Calculated properties

Within r²SCAN+U, VOF2 in Cc is found to have a highest magnetic moment on any atom of 0.74 μ_B, a μ$_{0M}$ of 0.00 T and a lowest energy among non-FM spin configurations, referenced to FM of -5 meV per magnetic atom.
Within r²SCAN+rVV10, TlPdF$_{6}$ in P$\bar{1}$ is found to have a highest magnetic moment on any atom of 0.60 μ_B, a μ$_{0M}$ of 0.00 T and a lowest energy among non-FM spin configurations, referenced to FM of -3 meV per magnetic atom.
LiCa$_{2}$FeN$_{2}$ in P4$_{2}$/mnm was studied in r2SCAN, where its highest magnetic moment on any atom equals 2.42 μ_B, its μ$_{0M}$ equals 0.00 T and its lowest energy among non-FM spin configurations, referenced to FM equals -1 meV per magnetic atom.
Pr$_{4}$InGe$_{3}$ in Pmm2 was studied in r2SCAN (remark: 4f moments left out; the magnetic order is undecided), where its highest magnetic moment on any atom equals 0.13 μ_B, its μ$_{0M}$ equals 0.01 T and its absolute spin polarisation at the Fermi level equals 12 %.